Simulation summary

When a neutral interstitial argon atom (Ar(i)) in trigonal FeIO6Rb [P312] (27-atom simulation cell) is calculated with HLE16, the net μ_spin per cell is 12.01 μB and the maximum local spin moment is 3.476 μB.
When the (010) surface of monoclinic Cu2O4SiZn [C2/m] (5.6 Å thick film) is calculated with r2SCAN, the electron affinity (EA) is 3.60 eV.
We ran r2SCAN+SOC on the (010) surface of monoclinic Al3CuY2 [Cm] (11.1 Å thick film) (remark: doubtful) and found that its DOS within ~0.2 eV of EF is 0.626 states/eV per atom.
When orthorhombic AgO7S2Ta [Cmcm] is calculated with HSE06+D3, the average volume per atom is 14.2 Å³ per atom.
We ran SCAN0 on a substitutional magnesium impurity at the tungsten site (Mg(W)) in 2H-S2W (substituted fraction x = 1/8) (remark: doubtful: the moment doesn't fit the electron count, so bands are partly filled on this k-mesh) and found that its net μ_spin per cell is 1 μB and its maximum local spin moment is 0.277 μB.
We ran HSE06 on a neutral cadmium interstitial (Cd(i)) in monoclinic CdMgO8Zn6 [Pm] (32-atom simulation cell) and found that its calculated maximum gap around the Fermi energy is 1.247 eV and its calculated occupied-unoccupied gap is 0.786 eV.
When the (001) surface of MnNaO6Si2 clinopyroxene (10.4 Å thick film) is calculated with HISS (remark: doubtful: it includes the strain energy of another functional's geometry), the surface formation energy is 1.38 J/m².
We ran HSE06 on hexagonal BaMo6Te6 [P-6] and found that its calculated occupied-unoccupied gap is 0.057 eV.
When a 2D slab of orthorhombic BSe [Fmm2] (2-layer) is calculated with evGW0@r2SCAN (remark: doubtful: the result may owe much to the strain of another method's geometry), the calculated min. direct gap is 4.712 eV.
When K2PdH6 [Fm-3m] is calculated with WC, the formation energy per atom is -0.28 eV/atom.
We ran PBEsol on a substitutional gallium impurity at the aluminum site (Ga(Al)) (site 1 of 2) in hexagonal AlCoTi [P6_3/mmc] (substituted fraction x = 1/12) (remark: doubtful: the average over energy may be far from the value at the Fermi level itself, and can even change the other way) and found that its DOS within ~0.4 eV of EF is 0.379 states/eV per atom.
We ran r2SCAN on monoclinic Ag2Na2Se4Th [C2/m] and found that its me* is 0.32 m_e.